DFT results

crystal & functional & result \\
\hline
single Pd atom adsorbed on Pt(100) & r2SCAN+rVV10 & distance to the closest Pt atom at the transition state for the easiest surface hop 2.49 Å; h$_{TS}$ of the easiest hop (zero at the clean surface's outermost atom) 1.94 Å; Bader charge at the transition state for the most favourable hop 0.15 e; absolute Hirshfeld spin moment of the adatom at the saddle point of the easiest hop 0.00 μ_B \\
Ge adatom on single-layer 1T-PtSe$_{2}$ & r2SCAN+rVV10 & closest Pt separation at the energetically most favourable adsorption site 2.46 Å; h$_{ad}$ at the global-minimum site (zero at the clean surface's outermost atom) 1.10 Å; QTAIM (Bader) charge at the minimum-energy site 0.67 e; absolute Hirshfeld spin moment of the adatom at its most stable site 0.00 μ_B \\